formula & symmetry & system & method & remark & result \\
\hline
Pt2Pd3Cu & P4/mmm & (101) surface, 10.7 Å film & HSE06 & - & N(E) within ~0.2 eV of EF 0.721 states/eV per atom \\
monoclinic Hf3ZrC3N & Cm & Vac_N^{×} center (next to 3 Hf and 3 Zr), calculated in a cell of 48 atoms & PBEsol & doubtful: it relaxed to a cell whose proportions differ from the given one's by over 8% & N(E) within ~0.4 eV of EF 0.168 states/eV per atom \\